Simulation summary

A Br atom (bonded to 3 Ru of the surface) of adsorbed atomic Br on Ru(0001) with 1 ML of H in fcc sites (coverage = 0.99/nm2) was studied in PBEsol ΔSCF on r2SCAN+rVV10 geometries (remark: not checked against measurements; a bond of the surface opens), where its Br 3d5/2 BE shift (after adding the work function of the surface without adsorbates, reference: Br attached to H in HBr vapor) equals -3.24 eV.